DFT results

According to r2SCAN, a random alloy of CuGaS1.25Se0.75 [I-42d] has a mean Cu–S NN distance of 2.29 Å, a mean Cu–Se NN distance of 2.42 Å, a mean Ga–S NN distance of 2.31 Å and a mean Ga–Se NN distance of 2.41 Å.
At the r2SCAN level, the (10-1) surface of M'-YTaO4 [P2/c] (ending in O over O and YTa, from the bulk band edges) shows an electron affinity of 2.72 eV.
According to r2SCAN, WGd2O6(0 1 0) surface [P212121] (terminated by Gd over O) has a surface formation energy of 1.07 J m-2.
At the r2SCAN level, the (210) surface of rutile GeO2 [P42/mnm] (ending in O over O, Ge and O and, on the other side, ending in O over Ge) shows an average surface energy of the two slab faces of 1.36 J m-2, a filled surface-state position with respect to the VB maximum of 0.60 eV, a surface LUMO depth below the bulk conduction band minimum of 0.11 eV and a mean direction-averaged surface stress (tensile positive) of 2.4 N/m.
According to HSE06, F migration by the interstitial mechanism in BeO (wurtzite, charge -1) (remark: this method missed its lab check) has a migration energy within the (0 0 1) plane of 0.47 eV.
At the r2SCAN level, the (11-21) surface of WAl2 [P6422] (ending in WAl2 over WAl2 and WAl2) shows a mean in-plane tensile surface stress of 2.7 N/m.
According to HSE06, the boron–oxygen complex (B_Ga–O_As) in zincblende GaAs has a transition level (+/-) above Ev of 0.69 eV and a transition level (+/-) below Ec of 0.66 eV.
According to r2SCAN, UPt3Rb2S6(0 1 1) surface [Fmmm] (terminated by 2 S over RbS) has a μ_loc (topmost U atoms) of 1.26 Bohr magnetons.
At the HSE06 level, the zirconium–zirconium complex (Zr_Hf–Zr_Hf) in baddeleyite-type HfO2 (remark: shallow levels aren't counted) shows a highest thermodynamically stable charge state of 0 e and a lowest stable charge state of -1 e.
According to r2SCAN, Pt2LaSi2(1 0 1) surface [P4/nmm] (terminated by half a plane of La over PtSi) has a workfunction of 2.79 eV.
According to r²SCAN with HSE06 band edges, the aluminum self-interstitial in AlBa3F9 [Pnma] (remark: further charges may be stable) has a transition level (3+/0) above Ev of 6.33 eV, a transition level (3+/0) below Ec of 2.62 eV, an acceptor level (0/-) above Ev of 7.17 eV, an acceptor level (0/-) below Ec of 1.78 eV, a double acceptor level (-/2-) above Ev of 7.26 eV and a double acceptor level (-/2-) below Ec of 1.69 eV.
At the r²SCAN with HSE06 band edges level, Pr on Al's site in AlN [F-43m] shows a zero-phonon line energy E_ZPL for capture of an electron by the defect with charge +1 of 3.52 eV, a Franck–Condon shift for electron capture at charge +1 of 0.70 eV, an average vibrational quantum for electron capture by a centre of charge +1 of 72 meV, a lower-bound estimate of the Huang–Rhys parameter S for electron trapping in charge state +1 of 9.7, a classical nonradiative multiphonon (NMP) barrier for electron capture in charge state +1 of 2.83 eV and a peak photon energy emitted if electron capture by the +1 charge state is radiative of 2.82 eV.